We ran r2SCAN with HSE06's shift on a-Al-B-Ti-Ca-O (cation ratio Al:B:Ti:Ca = 74:12:9:5) (remark: a learned potential made the glass) and found that its computed optical band gap Eg from the Tauc plot is 4.269 eV and its refractive index at a wavelength of 633 nm is 1.721. We ran r2SCAN with HSE06's shift on a-La18.2Al9.3Hf7.6Zr7.2O31.1N26.5 (remark: a learned potential made the glass) and found that its computed optical band gap Eg from the Tauc plot is 3.108 eV and its refractive index at a wavelength of 633 nm is 2.330. We ran r2SCAN with HSE06's shift on a-Mg-Al-Si-O (cation ratio Mg:Al:Si = 36:33:31) (remark: a learned potential made the glass) and found that its computed optical band gap Eg from the Tauc plot is 5.722 eV and its refractive index at a wavelength of 633 nm is 1.622. We ran r2SCAN with HSE06's shift on amorphous Si57Al38B5 oxide (remark: a learned potential made the glass) and found that its computed optical band gap Eg from the Tauc plot is 6.397 eV and its refractive index at a wavelength of 633 nm is 1.510. We ran r2SCAN with HSE06's shift on amorphous indium-antimony-tellurium (14 at.% In, 33 at.% Sb and 53 at.% Te) (remark: a learned potential made the glass; this method failed a lab check: Tauc gap, between like materials) and found that its computed optical band gap Eg from the Tauc plot is 0.608 eV. When a-Si36Zr3.6O23N37.5 is calculated with r2SCAN with HSE06's shift (remark: a learned potential made the glass), the computed optical band gap Eg from the Tauc plot is 4.063 eV and the refractive index at a wavelength of 633 nm is 1.919. We ran r2SCAN with HSE06's shift on a-Si-Ca-Mg-O (cation ratio Si:Ca:Mg = 50:39:11) (remark: a learned potential made the glass) and found that its computed optical band gap Eg from the Tauc plot is 6.253 eV and its refractive index at a wavelength of 633 nm is 1.620. When amorphous germanium-silicon-tellurium-sulfur (19 at.% Ge, 30 at.% Si, 14 at.% Te and 37 at.% S) is calculated with r2SCAN with HSE06's shift (remark: a learned potential made the glass; this method failed a lab check: Tauc gap, between like materials), the computed optical band gap Eg from the Tauc plot is 1.390 eV. We ran r2SCAN with HSE06's shift on amorphous Ti31Zr28Hf26La15 oxide (remark: a learned potential made the glass) and found that its computed optical band gap Eg from the Tauc plot is 4.530 eV and its refractive index at a wavelength of 633 nm is 2.184. We ran r2SCAN with HSE06's shift on amorphous As48Si8Se26Te18 (remark: a learned potential made the glass; this method failed a lab check: Tauc gap, between like materials) and found that its computed optical band gap Eg from the Tauc plot is 1.095 eV. We ran r2SCAN with HSE06's shift on amorphous germanium-antimony-tellurium-selenium (45 at.% Ge, 11 at.% Sb, 15 at.% Te and 29 at.% Se) (remark: a learned potential made the glass; this method failed a lab check: Tauc gap, between like materials) and found that its computed optical band gap Eg from the Tauc plot is 0.507 eV. When amorphous Ge-doped Ta2O5 (22 cation % Ge) is calculated with r2SCAN with HSE06's shift (remark: a learned potential made the glass), the computed optical band gap Eg from the Tauc plot is 4.714 eV and the refractive index at a wavelength of 633 nm is 2.016. When amorphous Ta50Nb32W18 oxide is calculated with r2SCAN with HSE06's shift (remark: a learned potential made the glass), the computed optical band gap Eg from the Tauc plot is 4.142 eV and the refractive index at a wavelength of 633 nm is 2.062. We ran r2SCAN with HSE06's shift on a-Ta-Si-Zr-O (cation ratio Ta:Si:Zr = 58:29:13) (remark: a learned potential made the glass) and found that its computed optical band gap Eg from the Tauc plot is 4.980 eV and its refractive index at a wavelength of 633 nm is 1.921. When a-Al25.2Sc8.8Si5.9Hf2.1O40N18 is calculated with r2SCAN with HSE06's shift (remark: a learned potential made the glass), the computed optical band gap Eg from the Tauc plot is 4.499 eV and the refractive index at a wavelength of 633 nm is 1.935. When a-Ta-La-O (cation ratio Ta:La = 52:48) is calculated with r2SCAN with HSE06's shift (remark: a learned potential made the glass), the computed optical band gap Eg from the Tauc plot is 5.083 eV and the refractive index at a wavelength of 633 nm is 2.081.